At the DFT-r2SCAN level, oxygen trapped by the nitrogen vacancy in tantalum nitride (Ta$_{5}$N$_{6}$) (P6$_{3}$/mcm) (oxygen with 5 Ta and 1 N in its coordination shell) (remark: not checked against measurements; the real crystal is probably full of vacancies, unlike this ideal one) shows a binding energy E$_{b}$ between the vacancy and the O interstitial (zero-point vibrations omitted, positive if binding is favourable) of 4.47 eV and an interstitial O–vacancy binding energy including zero-point energy (positive = attractive) of 4.51 eV.
According to PBEsol on rescaled r²SCAN geometries, oxygen trapped by the silicon vacancy in tantalum disilicide (TaSi$_{2}$) (P6$_{2}$22) (O in 1-fold Si coordination) (remark: not checked against measurements) has a binding energy E$_{b}$ between the vacancy and the O interstitial (zero-point vibrations omitted, positive if binding is favourable) of 1.73 eV and an O–vacancy binding energy (relative to interstitial O, positive for attraction, with r2SCAN ZPE correction) of 1.73 eV.
According to RPBE on rescaled r²SCAN geometries, oxygen trapped by the phosphorus vacancy in molybdenum phosphide (MoP) (P-6m2) (O in 3-fold Mo coordination) (remark: not checked against measurements) has a binding energy E$_{b}$ between the vacancy and the O interstitial (zero-point vibrations omitted, positive if binding is favourable) of 2.62 eV and an O–vacancy binding energy (relative to interstitial O, positive for attraction, with r2SCAN ZPE correction) of 2.64 eV.
At the PBEsol on rescaled r²SCAN geometries level, oxygen trapped by the aluminum vacancy in vanadium aluminum carbide (V$_{2}$AlC) (P6$_{3}$/mmc) (oxygen with 2 Al and 2 V in its coordination shell) (remark: not checked against measurements) shows a binding energy E$_{b}$ between the vacancy and the O interstitial (zero-point vibrations omitted, positive if binding is favourable) of 0.42 eV and an O–vacancy binding energy (relative to interstitial O, positive for attraction, with r2SCAN ZPE correction) of 0.43 eV.